Relaxed structures from a DFT study of Si2Cl6 adsorbed on Si-terminated PtSi(011) (axes b < a < c) precovered with 5.7 Cl per nm²

They can include metastable forms and reference structures, such as a clean host or a free molecule. Learned potentials proposed many of the starting structures, and made any amorphous part.

A slab (Cl15Pt48Si50), relaxed in rev-vdW-DF2 with the first 48 atoms held:
113
Lattice="13.2958 0 0 -5.9615 11.8844 0 0 0 30" pbc="T T F"
Si 6.135 1.099 6
Si 12.101 1.52 6
Si 1.321 4.07 6
Si 7.286 4.491 6
Si -3.494 7.041 6
Si 2.472 7.462 6
Si 4.988 10.012 6
Si -2.342 10.433 6
Pt 3.877 0.831 6.859
Pt 8.06 2.352 6.859
Pt -0.938 3.802 6.859
Pt 3.245 5.323 6.859
Pt 7.544 6.773 6.859
Pt -1.569 8.294 6.859
Pt 2.729 9.744 6.859
Pt 6.912 11.265 6.859
Pt 10.164 0.376 7.21
Pt 1.167 1.826 7.21
Pt 5.35 3.347 7.21
Pt 9.648 4.797 7.21
Pt 0.535 6.318 7.21
Pt 4.834 7.768 7.21
Pt -4.279 9.289 7.21
Pt 0.019 10.739 7.21
Si 7.906 0.108 8.069
Si 10.422 2.658 8.069
Si 3.091 3.079 8.069
Si 5.607 5.629 8.069
Si -1.723 6.051 8.069
Si 0.793 8.601 8.069
Si 6.758 9.022 8.069
Si -4.021 11.572 8.069
Si 4.608 0.151 9.099
Si 7.124 2.701 9.099
Si -0.206 3.122 9.099
Si 2.31 5.672 9.099
Si 8.275 6.093 9.099
Si -2.505 8.643 9.099
Si 3.461 9.065 9.099
Si 5.977 11.615 9.099
Pt 0.567 0.984 9.958
Pt 4.866 2.433 9.958
Pt 9.049 3.955 9.958
Pt 0.051 5.405 9.958
Pt 4.234 6.926 9.958
Pt 8.533 8.376 9.958
Pt -0.58 9.897 9.958
Pt 3.719 11.347 9.958
Pt 6.938 0.468 10.263
Pt 11.182 1.976 10.291
Pt 2.126 3.429 10.257
Pt 6.363 4.928 10.275
Pt -2.674 6.412 10.258
Pt 1.543 7.901 10.306
Pt 5.788 9.385 10.263
Pt -3.264 10.867 10.272
Si 2.856 1.29 11.082
Si 8.932 1.649 11.083
Si -1.939 4.274 11.137
Si 4.118 4.618 11.067
Si 6.518 7.244 11.078
Si -0.7 7.578 11.107
Si 1.701 10.215 11.092
Si 7.782 10.565 11.079
Si 0.711 4.59 12.223
Si -0.466 1.231 12.296
Si 5.521 1.619 12.295
Si 7.976 4.163 12.27
Si 3.211 7.159 12.283
Si 9.181 7.573 12.261
Si -1.607 10.138 12.296
Si 4.381 10.558 12.286
Pt 9.944 5.31 12.897
Pt 1.534 2.392 13.037
Pt 10.509 0.988 13.081
Pt 5.665 3.935 13.066
Pt 0.871 6.86 13.128
Pt 5.199 8.345 13.062
Pt -3.958 9.88 13.066
Pt 0.397 11.303 13.055
Pt 3.559 0.421 13.181
Pt 7.825 1.893 13.168
Pt 3.014 4.873 13.151
Pt 7.215 6.37 13.17
Pt -1.784 7.89 13.162
Pt 2.438 9.338 13.175
Pt 6.676 10.817 13.167
Pt -1.202 3.45 13.285
Si 1.283 0.17 14.109
Si 3.785 2.716 14.105
Si 9.803 3.163 14.104
Si 4.952 6.106 14.111
Si 7.457 8.658 14.105
Si 0.18 9.052 14.111
Si 2.655 11.638 14.113
Si -0.486 5.427 14.524
Cl -2.058 6.504 15.554
Cl 0.831 0.412 16.106
Cl 4.094 2.492 16.13
Cl 9.301 3.401 16.095
Cl 4.534 6.303 16.122
Cl 7.816 8.385 16.124
Cl -0.106 9.311 16.135
Cl 3.017 11.387 16.13
Cl 0.616 4.765 16.163
Cl -2.971 10.209 18.186
Cl 5.686 0.288 18.545
Cl 2.001 2.299 19.112
Si -1.846 11.285 19.517
Si 2.771 1.031 20.526
Cl -1.122 10.031 20.965
Cl 1.235 0.101 21.509
Cl 3.899 2.1 21.858

A slab (Cl15Pt48Si50), relaxed in rev-vdW-DF2 with the first 48 atoms held:
113
Lattice="13.2958 0 0 -5.9615 11.8844 0 0 0 30" pbc="T T F"
Si 6.135 1.099 6
Si 12.101 1.52 6
Si 1.321 4.07 6
Si 7.286 4.491 6
Si -3.494 7.041 6
Si 2.472 7.462 6
Si 4.988 10.012 6
Si -2.342 10.433 6
Pt 3.877 0.831 6.859
Pt 8.06 2.352 6.859
Pt -0.938 3.802 6.859
Pt 3.245 5.323 6.859
Pt 7.544 6.773 6.859
Pt -1.569 8.294 6.859
Pt 2.729 9.744 6.859
Pt 6.912 11.265 6.859
Pt 10.164 0.376 7.21
Pt 1.167 1.826 7.21
Pt 5.35 3.347 7.21
Pt 9.648 4.797 7.21
Pt 0.535 6.318 7.21
Pt 4.834 7.768 7.21
Pt -4.279 9.289 7.21
Pt 0.019 10.739 7.21
Si 7.906 0.108 8.069
Si 10.422 2.658 8.069
Si 3.091 3.079 8.069
Si 5.607 5.629 8.069
Si -1.723 6.051 8.069
Si 0.793 8.601 8.069
Si 6.758 9.022 8.069
Si -4.021 11.572 8.069
Si 4.608 0.151 9.099
Si 7.124 2.701 9.099
Si -0.206 3.122 9.099
Si 2.31 5.672 9.099
Si 8.275 6.093 9.099
Si -2.505 8.643 9.099
Si 3.461 9.065 9.099
Si 5.977 11.615 9.099
Pt 0.567 0.984 9.958
Pt 4.866 2.433 9.958
Pt 9.049 3.955 9.958
Pt 0.051 5.405 9.958
Pt 4.234 6.926 9.958
Pt 8.533 8.376 9.958
Pt -0.58 9.897 9.958
Pt 3.719 11.347 9.958
Pt 6.956 0.469 10.256
Pt 11.173 1.959 10.309
Pt 2.12 3.444 10.264
Pt 6.364 4.924 10.266
Pt -2.69 6.409 10.261
Pt 1.554 7.918 10.293
Pt 5.792 9.373 10.258
Pt -3.267 10.871 10.276
Si 2.849 1.303 11.077
Si 8.931 1.633 11.108
Si -1.965 4.272 11.094
Si 4.113 4.624 11.078
Si 6.522 7.234 11.078
Si -0.696 7.591 11.08
Si 1.732 10.215 11.139
Si 7.784 10.561 11.071
Si 4.378 10.534 12.228
Si -0.458 1.219 12.287
Si 5.513 1.628 12.257
Si 8.026 4.192 12.292
Si 0.713 4.616 12.289
Si 3.201 7.175 12.299
Si 9.189 7.565 12.292
Si -1.655 10.106 12.268
Pt 0.316 11.254 12.887
Pt 5.673 3.937 13.048
Pt 5.203 8.333 13.043
Pt 10.499 0.92 13.139
Pt 1.53 2.404 13.067
Pt 10.027 5.362 13.051
Pt 0.881 6.93 13.087
Pt -3.965 9.878 13.07
Pt 3.544 0.427 13.167
Pt 7.844 1.945 13.16
Pt -1.232 3.398 13.183
Pt 3.011 4.875 13.172
Pt 7.232 6.362 13.17
Pt -1.804 7.833 13.161
Pt 6.681 10.816 13.157
Pt 2.466 9.393 13.294
Si 1.285 0.166 14.115
Si 3.795 2.714 14.1
Si 9.799 3.116 14.117
Si -1.013 5.698 14.114
Si 4.961 6.103 14.096
Si 7.454 8.655 14.112
Si 0.168 9.111 14.095
Si 3.188 11.366 14.535
Cl 7.573 0.554 15.558
Cl 0.878 0.37 16.128
Cl 4.198 2.42 16.105
Cl 9.461 3.414 16.132
Cl -0.657 5.465 16.133
Cl 4.603 6.296 16.115
Cl 7.763 8.416 16.138
Cl -0.41 9.386 16.063
Cl 4.294 10.708 16.169
Cl 2.083 8.11 18.131
Cl 2.017 4.372 18.44
Cl 5.266 4.437 19.229
Cl 5.246 8.236 19.2
Si 3.371 7.514 19.605
Si 3.409 5.149 19.727
Cl 2.734 8.282 21.394
Cl 2.963 4.551 21.634

A slab (Cl15Pt48Si50), relaxed in rev-vdW-DF2 with the first 48 atoms held:
113
Lattice="13.2958 0 0 -5.9615 11.8844 0 0 0 30" pbc="T T F"
Si 6.135 1.099 6
Si 12.101 1.52 6
Si 1.321 4.07 6
Si 7.286 4.491 6
Si -3.494 7.041 6
Si 2.472 7.462 6
Si 4.988 10.012 6
Si -2.342 10.433 6
Pt 3.877 0.831 6.859
Pt 8.06 2.352 6.859
Pt -0.938 3.802 6.859
Pt 3.245 5.323 6.859
Pt 7.544 6.773 6.859
Pt -1.569 8.294 6.859
Pt 2.729 9.744 6.859
Pt 6.912 11.265 6.859
Pt 10.164 0.376 7.21
Pt 1.167 1.826 7.21
Pt 5.35 3.347 7.21
Pt 9.648 4.797 7.21
Pt 0.535 6.318 7.21
Pt 4.834 7.768 7.21
Pt -4.279 9.289 7.21
Pt 0.019 10.739 7.21
Si 7.906 0.108 8.069
Si 10.422 2.658 8.069
Si 3.091 3.079 8.069
Si 5.607 5.629 8.069
Si -1.723 6.051 8.069
Si 0.793 8.601 8.069
Si 6.758 9.022 8.069
Si -4.021 11.572 8.069
Si 4.608 0.151 9.099
Si 7.124 2.701 9.099
Si -0.206 3.122 9.099
Si 2.31 5.672 9.099
Si 8.275 6.093 9.099
Si -2.505 8.643 9.099
Si 3.461 9.065 9.099
Si 5.977 11.615 9.099
Pt 0.567 0.984 9.958
Pt 4.866 2.433 9.958
Pt 9.049 3.955 9.958
Pt 0.051 5.405 9.958
Pt 4.234 6.926 9.958
Pt 8.533 8.376 9.958
Pt -0.58 9.897 9.958
Pt 3.719 11.347 9.958
Pt 6.936 0.472 10.264
Pt 11.179 1.954 10.27
Pt 2.123 3.439 10.262
Pt 6.368 4.946 10.288
Pt -2.688 6.401 10.259
Pt 1.548 7.9 10.278
Pt 5.808 9.384 10.255
Pt -3.272 10.872 10.307
Si 2.848 1.302 11.092
Si 8.929 1.652 11.08
Si -1.96 4.262 11.083
Si 4.117 4.62 11.078
Si 6.545 7.245 11.132
Si -0.696 7.588 11.07
Si 1.703 10.215 11.08
Si 7.782 10.549 11.108
Si 9.196 7.564 12.226
Si -0.459 1.225 12.294
Si 5.527 1.64 12.284
Si 8.021 4.2 12.296
Si 0.705 4.593 12.295
Si 3.158 7.135 12.27
Si -1.606 10.13 12.285
Si 4.364 10.544 12.26
Pt 5.131 8.283 12.886
Pt 10.016 5.362 13.047
Pt 10.484 0.968 13.059
Pt 1.544 2.391 13.054
Pt 5.698 3.955 13.072
Pt 0.851 6.905 13.076
Pt -3.947 9.834 13.137
Pt 0.384 11.316 13.062
Pt 3.579 0.423 13.177
Pt 7.824 1.905 13.172
Pt -1.254 3.393 13.18
Pt 3.012 4.861 13.164
Pt -1.801 7.843 13.153
Pt 2.399 9.341 13.174
Pt 6.695 10.861 13.161
Pt 7.284 6.42 13.278
Si 1.317 0.146 14.118
Si 3.806 2.722 14.108
Si 9.77 3.137 14.116
Si -1.029 5.686 14.117
Si 4.991 6.131 14.08
Si 0.136 9.08 14.113
Si 2.643 11.63 14.107
Si 7.982 8.4 14.523
Cl 6.406 9.479 15.547
Cl 0.989 0.44 16.136
Cl 4.193 2.456 16.116
Cl 9.364 3.345 16.129
Cl -0.724 5.464 16.145
Cl 4.49 6.381 16.066
Cl -0.31 9.294 16.117
Cl 3.015 11.357 16.121
Cl 9.067 7.732 16.169
Cl 2.107 4.646 18.421
Cl 2.398 8.393 18.362
Cl 5.65 8.171 19.097
Cl 5.361 4.398 19.16
Si 3.58 5.25 19.709
Si 3.764 7.612 19.674
Cl 3.393 8.359 21.544
Cl 3.103 4.628 21.601

A slab (Cl15Pt48Si50), relaxed in rev-vdW-DF2 with the first 48 atoms held:
113
Lattice="13.2958 0 0 -5.9615 11.8844 0 0 0 30" pbc="T T F"
Si 6.135 1.099 6
Si 12.101 1.52 6
Si 1.321 4.07 6
Si 7.286 4.491 6
Si -3.494 7.041 6
Si 2.472 7.462 6
Si 4.988 10.012 6
Si -2.342 10.433 6
Pt 3.877 0.831 6.859
Pt 8.06 2.352 6.859
Pt -0.938 3.802 6.859
Pt 3.245 5.323 6.859
Pt 7.544 6.773 6.859
Pt -1.569 8.294 6.859
Pt 2.729 9.744 6.859
Pt 6.912 11.265 6.859
Pt 10.164 0.376 7.21
Pt 1.167 1.826 7.21
Pt 5.35 3.347 7.21
Pt 9.648 4.797 7.21
Pt 0.535 6.318 7.21
Pt 4.834 7.768 7.21
Pt -4.279 9.289 7.21
Pt 0.019 10.739 7.21
Si 7.906 0.108 8.069
Si 10.422 2.658 8.069
Si 3.091 3.079 8.069
Si 5.607 5.629 8.069
Si -1.723 6.051 8.069
Si 0.793 8.601 8.069
Si 6.758 9.022 8.069
Si -4.021 11.572 8.069
Si 4.608 0.151 9.099
Si 7.124 2.701 9.099
Si -0.206 3.122 9.099
Si 2.31 5.672 9.099
Si 8.275 6.093 9.099
Si -2.505 8.643 9.099
Si 3.461 9.065 9.099
Si 5.977 11.615 9.099
Pt 0.567 0.984 9.958
Pt 4.866 2.433 9.958
Pt 9.049 3.955 9.958
Pt 0.051 5.405 9.958
Pt 4.234 6.926 9.958
Pt 8.533 8.376 9.958
Pt -0.58 9.897 9.958
Pt 3.719 11.347 9.958
Pt 6.934 0.473 10.265
Pt 11.179 1.954 10.27
Pt 2.124 3.438 10.262
Pt 6.368 4.947 10.291
Pt -2.689 6.401 10.259
Pt 1.548 7.899 10.275
Pt 5.808 9.382 10.258
Pt -3.27 10.873 10.31
Si 2.85 1.301 11.096
Si 8.928 1.652 11.081
Si -1.96 4.262 11.082
Si 4.118 4.62 11.081
Si 6.544 7.245 11.136
Si -0.698 7.589 11.069
Si 1.702 10.216 11.076
Si 7.784 10.548 11.104
Si 9.194 7.564 12.225
Si -0.46 1.225 12.291
Si 5.526 1.64 12.289
Si 8.018 4.199 12.298
Si 0.705 4.589 12.293
Si 3.161 7.131 12.268
Si -1.607 10.131 12.288
Si 4.366 10.543 12.257
Pt 5.129 8.278 12.895
Pt 10.014 5.361 13.047
Pt 10.483 0.967 13.059
Pt 1.544 2.391 13.05
Pt 5.696 3.955 13.081
Pt 0.851 6.902 13.065
Pt -3.946 9.836 13.14
Pt 0.383 11.313 13.067
Pt 3.579 0.425 13.186
Pt 7.823 1.903 13.173
Pt -1.256 3.392 13.178
Pt 3.012 4.863 13.166
Pt -1.8 7.842 13.154
Pt 2.401 9.338 13.165
Pt 6.694 10.861 13.153
Pt 7.281 6.42 13.282
Si 1.313 0.147 14.118
Si 3.802 2.725 14.113
Si 9.77 3.135 14.116
Si -1.029 5.685 14.114
Si 4.99 6.131 14.103
Si 0.143 9.07 14.108
Si 2.644 11.627 14.105
Si 7.993 8.395 14.521
Cl 6.403 9.472 15.527
Cl 0.937 0.454 16.125
Cl 4.16 2.485 16.132
Cl 9.37 3.34 16.13
Cl -0.72 5.455 16.142
Cl 4.496 6.375 16.096
Cl -0.245 9.241 16.124
Cl 3.019 11.346 16.119
Cl 9.087 7.75 16.169
Cl -2.144 11.388 18.243
Cl 7.233 9.644 18.966
Cl -2.275 8.231 19.352
Si -2.616 10.193 19.836
Si -4.871 10.505 20.389
Cl 0.699 0.63 20.479
Cl -1.452 10.707 21.442
Cl 8.042 9.646 22.207
